According to EAM (force field), rhombohedral Al₄Cu in R3̄m, no. 166 has a lowest ω_opt(Γ) (< 0 if imaginary) of 72.26 1/cm.